Calculated properties

| Formula | Symmetry | Theory | Result |
|---|---|---|---|
| tetragonal LaI2 | I4/mmm | r²SCAN+rVV10 | elastic constant (C11) 81.3 GPa; elastic constant (C12) 22.9 GPa; elastic constant (C13) 9.1 GPa; elastic constant (C33) 26.7 GPa; elastic constant (C44) 10.2 GPa; elastic constant (C66) 31.9 GPa |
| orthorhombic BiNi | Cmcm | r2SCAN meta-GGA | quadrupole coupling size (Bi) 124 MHz; highest NQR line (Bi) 20.6 MHz |
| NdBr3 | Cmcm | r²SCAN+rVV10 | hole density of states mass 1.5 m_e; effective density of valence states at 300 K 4.8e+19 per cm³; distance to the next valence band 0.22 eV |
| tetragonal MoNb4Si3 | I4/mcm | r2SCAN meta-GGA | field gradient Vzz (Nb) -0.99 ×10²¹ V/m²; field gradient's asymmetry (Nb) 0.47; quadrupole coupling size (Nb) 7.63 MHz; highest NQR line (Nb) 1.25 MHz; field gradient Vzz (Mo) -4.61 ×10²¹ V/m²; field gradient's asymmetry (Mo) 0.00 |